First-principles data

Task: estimate the r2SCAN+rVV10 result for rhombohedral PtNiS₂Cl₂ (space group R-3m, rhombohedral).
Answer: free path beyond which half of the heat is carried at 300 K by the Boltzmann equation in r2SCAN 96.3 nm and share of the heat-carrying phonons' scattering that is by four-phonon collisions at 300 K by the Boltzmann equation in r2SCAN 9.0 %

Task: estimate the r2SCAN result for monoclinic Pt₆AsS₁₁ (space group P2/m, monoclinic).
Answer: free path beyond which half of the heat is carried at 300 K by the Boltzmann equation in r2SCAN 109.7 nm and share of the heat-carrying phonons' scattering that is by four-phonon collisions at 300 K by the Boltzmann equation in r2SCAN 5.0 %

Task: estimate the r2SCAN result for monoclinic lanthanum(III) tungstate (space group C2/c, monoclinic).
Answer: free path beyond which half of the heat is carried at 300 K by the Boltzmann equation in r2SCAN 18.9 nm and share of the heat-carrying phonons' scattering that is by four-phonon collisions at 300 K by the Boltzmann equation in r2SCAN 10.2 %

Task: estimate the r2SCAN result for triclinic Sn₂As₅ (space group P-1, triclinic).
Answer: free path beyond which half of the heat is carried at 300 K by the Boltzmann equation in r2SCAN 32.8 nm and share of the heat-carrying phonons' scattering that is by four-phonon collisions at 300 K by the Boltzmann equation in r2SCAN 14.8 %

Q: What does r2SCAN+rVV10 give for tetragonal CoZn₇Te₈ (space group P-4m2, tetragonal)?
A: The free path beyond which half of the heat is carried at 300 K by the Boltzmann equation in r2SCAN is 551.1 nm, the share of the heat-carrying phonons' scattering that is by four-phonon collisions at 300 K by the Boltzmann equation in r2SCAN is 20.9 % and the share of the lattice thermal conductivity in r2SCAN with dispersion forces at 300 K that is left in grains of 50 nm is 23 %.

Q: What does r2SCAN give for trigonal GdSiBO₅ (space group P3₁, trigonal)?
A: The free path beyond which half of the heat is carried at 300 K by the Boltzmann equation in r2SCAN is 35.3 nm and the share of the heat-carrying phonons' scattering that is by four-phonon collisions at 300 K by the Boltzmann equation in r2SCAN is 5.4 %.

Q: What does r2SCAN+rVV10 give for rhombohedral Sn₂ZrSe₄ (space group R-3m, rhombohedral)?
A: The free path beyond which half of the heat is carried at 300 K by the Boltzmann equation in r2SCAN is 23.1 nm and the share of the heat-carrying phonons' scattering that is by four-phonon collisions at 300 K by the Boltzmann equation in r2SCAN is 12.4 %.

Task: estimate the r2SCAN+rVV10 result for orthorhombic ThTe₂O₆ (space group Pbcn, orthorhombic).
Answer: free path beyond which half of the heat is carried at 300 K by the Boltzmann equation in r2SCAN 29.1 nm, mean lattice thermal conductivity with one isotope of each element at 300 K by the Boltzmann equation in r2SCAN 3.02 W/(m K), share of the heat-carrying phonons' scattering that is by four-phonon collisions at 300 K by the Boltzmann equation in r2SCAN 8.0 % and lattice thermal conductivity in its best direction at 300 K by the Boltzmann equation in r2SCAN 4.33 W/(m K)

Q: What does r2SCAN give for KNa8V3O3S9 (space group Cmc21)?
A: The free path beyond which half of the heat is carried at 300 K by the Boltzmann equation in r2SCAN is 12.0 nm and the share of the heat-carrying phonons' scattering that is by four-phonon collisions at 300 K by the Boltzmann equation in r2SCAN is 25.4 %.

Task: estimate the r2SCAN result for Sc2GeO5 (space group C2/c).
Answer: free path beyond which half of the heat is carried at 300 K by the Boltzmann equation in r2SCAN 82.1 nm and share of the heat-carrying phonons' scattering that is by four-phonon collisions at 300 K by the Boltzmann equation in r2SCAN 3.1 %

Task: estimate the r2SCAN result for monoclinic MoLaBO₆ (space group P2₁, monoclinic).
Answer: free path beyond which half of the heat is carried at 300 K by the Boltzmann equation in r2SCAN 3.9 nm, mean lattice thermal conductivity with one isotope of each element at 300 K by the Boltzmann equation in r2SCAN 2.03 W/(m K) and share of the heat-carrying phonons' scattering that is by four-phonon collisions at 300 K by the Boltzmann equation in r2SCAN 10.6 %

Task: estimate the r2SCAN result for BaMnAsF (space group P4/nmm).
Answer: free path beyond which half of the heat is carried at 300 K by the Boltzmann equation in r2SCAN 29.5 nm and share of the heat-carrying phonons' scattering that is by four-phonon collisions at 300 K by the Boltzmann equation in r2SCAN 7.2 %

Q: What does r2SCAN give for orthorhombic Fe₂SrOS₂ (space group Pmmn, orthorhombic)?
A: The free path beyond which half of the heat is carried at 300 K by the Boltzmann equation in r2SCAN is 32.7 nm and the share of the heat-carrying phonons' scattering that is by four-phonon collisions at 300 K by the Boltzmann equation in r2SCAN is 8.6 %.

Q: What does r2SCAN give for monoclinic Ba₂SiSb₄ (space group Cm, monoclinic)?
A: The free path beyond which half of the heat is carried at 300 K by the Boltzmann equation in r2SCAN is 9.9 nm and the share of the heat-carrying phonons' scattering that is by four-phonon collisions at 300 K by the Boltzmann equation in r2SCAN is 8.5 %.

Q: What does r2SCAN+rVV10 give for cubic Ag₇CuMg₈Sb₈ (space group F-43m, cubic)?
A: The free path beyond which half of the heat is carried at 300 K by the Boltzmann equation in r2SCAN is 29.0 nm and the share of the heat-carrying phonons' scattering that is by four-phonon collisions at 300 K by the Boltzmann equation in r2SCAN is 18.3 %.

Q: What does r2SCAN give for tetragonal magnesium cobaltite (space group P4₁22, tetragonal)?
A: The free path beyond which half of the heat is carried at 300 K by the Boltzmann equation in r2SCAN is 153.1 nm, the share of the heat-carrying phonons' scattering that is by four-phonon collisions at 300 K by the Boltzmann equation in r2SCAN is 3.4 % and the ratio of the lattice thermal conductivity to the linear expansion at 300 K in r2SCAN is 5.19 MW/m.

Task: estimate the r2SCAN result for monoclinic ordered Sc₂Se₂.₅S₀.₅ (space group C2/m, monoclinic).
Answer: free path beyond which half of the heat is carried at 300 K by the Boltzmann equation in r2SCAN 29.9 nm, share of the heat-carrying phonons' scattering that is by four-phonon collisions at 300 K by the Boltzmann equation in r2SCAN 7.2 % and share of the lattice thermal conductivity in r2SCAN at 300 K that is left in grains of 50 nm 59 %

Task: estimate the r2SCAN result for tetragonal zinc germanium arsenide (space group P-42c, tetragonal).
Answer: free path beyond which half of the heat is carried at 300 K by the Boltzmann equation in r2SCAN 230.2 nm and share of the heat-carrying phonons' scattering that is by four-phonon collisions at 300 K by the Boltzmann equation in r2SCAN 9.1 %

Task: estimate the r2SCAN result for KInSb3P (space group Pnma).
Answer: free path beyond which half of the heat is carried at 300 K by the Boltzmann equation in r2SCAN 13.4 nm and share of the heat-carrying phonons' scattering that is by four-phonon collisions at 300 K by the Boltzmann equation in r2SCAN 12.1 %

Task: estimate the r2SCAN result for HgZn2Sb3 (space group P21/c).
Answer: free path beyond which half of the heat is carried at 300 K by the Boltzmann equation in r2SCAN 28.4 nm and share of the heat-carrying phonons' scattering that is by four-phonon collisions at 300 K by the Boltzmann equation in r2SCAN 23.7 %

Task: estimate the r2SCAN result for MgBeMn2Ga4Mo3O16 (space group P3m1).
Answer: free path beyond which half of the heat is carried at 300 K by the Boltzmann equation in r2SCAN 84.9 nm and share of the heat-carrying phonons' scattering that is by four-phonon collisions at 300 K by the Boltzmann equation in r2SCAN 3.5 %

Task: estimate the r2SCAN result for CaDy2Ta2WN6 (space group Pnma).
Answer: free path beyond which half of the heat is carried at 300 K by the Boltzmann equation in r2SCAN 59.9 nm and share of the heat-carrying phonons' scattering that is by four-phonon collisions at 300 K by the Boltzmann equation in r2SCAN 2.8 %

Q: What does r2SCAN+rVV10 give for rhombohedral HfAs₂S₂ (space group R-3m, rhombohedral)?
A: The free path beyond which half of the heat is carried at 300 K by the Boltzmann equation in r2SCAN is 81.7 nm and the share of the heat-carrying phonons' scattering that is by four-phonon collisions at 300 K by the Boltzmann equation in r2SCAN is 13.0 %.

Q: What does r2SCAN give for SrCa2Co3N3 (space group P42/mmc)?
A: The free path beyond which half of the heat is carried at 300 K by the Boltzmann equation in r2SCAN is 26.5 nm and the share of the heat-carrying phonons' scattering that is by four-phonon collisions at 300 K by the Boltzmann equation in r2SCAN is 4.8 %.

Q: What does r2SCAN+rVV10 give for trigonal nickel gallium sulfide (space group P-3m1, trigonal)?
A: The free path beyond which half of the heat is carried at 300 K by the Boltzmann equation in r2SCAN is 75.8 nm and the share of the heat-carrying phonons' scattering that is by four-phonon collisions at 300 K by the Boltzmann equation in r2SCAN is 5.0 %.

Task: estimate the r2SCAN result for rhombohedral CrAl₃S₆ (space group R3, rhombohedral).
Answer: free path beyond which half of the heat is carried at 300 K by the Boltzmann equation in r2SCAN 32.9 nm and share of the heat-carrying phonons' scattering that is by four-phonon collisions at 300 K by the Boltzmann equation in r2SCAN 3.4 %

Q: What does r2SCAN+rVV10 give for tetragonal ZnAg₂GeTe₄ (space group I-42m, tetragonal)?
A: The free path beyond which half of the heat is carried at 300 K by the Boltzmann equation in r2SCAN is 20.0 nm and the share of the heat-carrying phonons' scattering that is by four-phonon collisions at 300 K by the Boltzmann equation in r2SCAN is 24.5 %.

Q: What does r2SCAN give for KNaSnSi3As6 (space group P-1)?
A: The free path beyond which half of the heat is carried at 300 K by the Boltzmann equation in r2SCAN is 4.2 nm and the share of the heat-carrying phonons' scattering that is by four-phonon collisions at 300 K by the Boltzmann equation in r2SCAN is 20.1 %.

Q: What does r2SCAN give for Cs3AgAl4O8 (space group Pca21)?
A: The free path beyond which half of the heat is carried at 300 K by the Boltzmann equation in r2SCAN is 1.8 nm and the share of the heat-carrying phonons' scattering that is by four-phonon collisions at 300 K by the Boltzmann equation in r2SCAN is 10.6 %.

Task: estimate the r2SCAN+rVV10 result for rhombohedral MgSi₂P₂Cl₂ (space group R-3m, rhombohedral).
Answer: free path beyond which half of the heat is carried at 300 K by the Boltzmann equation in r2SCAN 91.7 nm, mean lattice thermal conductivity with one isotope of each element at 300 K by the Boltzmann equation in r2SCAN 28.90 W/(m K) and share of the heat-carrying phonons' scattering that is by four-phonon collisions at 300 K by the Boltzmann equation in r2SCAN 11.0 %

Task: estimate the r2SCAN result for orthorhombic NiHfSi (space group Pnma, orthorhombic).
Answer: free path beyond which half of the heat is carried at 300 K by the Boltzmann equation in r2SCAN 83.6 nm and share of the heat-carrying phonons' scattering that is by four-phonon collisions at 300 K by the Boltzmann equation in r2SCAN 3.9 %

Q: What does r2SCAN+rVV10 give for orthorhombic ordered Sn₀.₃₇₅Ge₀.₅Si₀.₁₂₅ (space group Pmn2₁, orthorhombic)?
A: The free path beyond which half of the heat is carried at 300 K by the Boltzmann equation in r2SCAN is 454.1 nm and the share of the heat-carrying phonons' scattering that is by four-phonon collisions at 300 K by the Boltzmann equation in r2SCAN is 10.0 %.